[HSE] HgAu5Cu2 (I4/mmm): volume = 16.7 Å³/atom
[PET-OMAD-S (machine-learned potential)] orthorhombic Ga₃AlSb₄ (Amm2, no. 38), uniaxial strain ε = +2.4% along [001]: volume = 28.9 Å³/atom